r2SCAN run on Nb2N (No. 162), vacancy-mediated Zn diffusion, substitutional on the Nb site, paired with V_Nb finished: QTAIM charge of Zn in the ground-state configuration = 0.20 e, Zn magnetic moment in the lowest-energy configuration = 0 Bohr magnetons, relaxation volume in the lowest-energy state = -5.2 Å^3, d_min(Zn-N) in the lowest-energy configuration = 2.24 angstrom, d_min(Zn-Nb) in the lowest-energy configuration = 2.91 angstrom
r2SCAN run on excess Zn atom in non-crystalline Mo2C, atom relaxed after insertion at the largest voids, unweighted mean over sites (remark: a learned potential made the glass) finished: net Bader charge on Zn at the saddle point of the lowest-barrier jump = -0.02 e, atomic volume of Zn from Bader analysis, saddle point of the easiest hop = 12.3 Å^3, magnetic moment of Zn at the saddle point of the lowest-barrier hop = 0 Bohr magnetons, Zn nearest-neighbor distance in the transition state of the easiest hop = 2.13 angstrom
r2SCAN run on Ni2Si (Pnma), Zn on Si's site finished: Bader charge on Zn = 0.29 e, local magnetic moment on Zn = 0 Bohr magnetons, relaxation volume = 1.5 Å^3, nearest Zn–Ni separation = 2.37 angstrom, nearest Zn–Si separation = 3.03 angstrom
r2SCAN on r2SCAN+rVV10 geometries run on ZnO(0001) (wurtzite, hydroxylated, 5.6 bridging OH/nm²), surface Zn atom (bonded to 4 O; 1.3 Å below the adsorbate-free surface's top heavy atom; one of 4 alike) beside intact adsorbed HfCp(NMe2)3, θ = 0.92 nm⁻² (remark: the slab has an unscreened polarization field; partly dissociated, with a bond stretched by over 18%; a bond of the surface opens; less sure, as electrons probably drifted into a level that the hole pulls down) finished: atoms-in-molecules (AIM) charge on Zn with the core vacancy present and its charge counted = 1.84 e
r2SCAN run on MoC (No. 187), Zn_{i} migration finished: QTAIM charge of Zn in the ground-state configuration = 0.18 e, Zn magnetic moment in the lowest-energy configuration = 0 Bohr magnetons, relaxation volume in the lowest-energy state = 14.9 Å^3, d_min(Zn-C) in the lowest-energy configuration = 1.86 angstrom, d_min(Zn-Mo) in the lowest-energy configuration = 2.34 angstrom
r2SCAN run on IrAl (No. 221), vacancy-mediated Zn diffusion, substitutional on the Al site, paired with V_Al finished: QTAIM charge of Zn in the ground-state configuration = 0.63 e, Zn magnetic moment in the lowest-energy configuration = 0 Bohr magnetons, relaxation volume in the lowest-energy state = -7.4 Å^3, d_min(Zn-Ir) in the lowest-energy configuration = 2.60 angstrom, d_min(Zn-Al) in the lowest-energy configuration = 2.96 angstrom
r2SCAN run on V2N (No. 162), point defect Zn_{i} finished: Bader charge on Zn = -0.94 e, local magnetic moment on Zn = 0 Bohr magnetons, relaxation volume = 16.9 Å^3, nearest Zn–V separation = 2.23 angstrom